First-principles data

Crystal	Space group	Functional	Remark	Alloy formation enthalpy from the P-62m parent compounds Lu3NiGa2Ge3 and Lu3NiGa2In3 [meV per atom]
Lu3NiGa2InGe2	Amm2	BEEF-vdW	doubtful: it includes the strain energy of another functional's geometry	8.429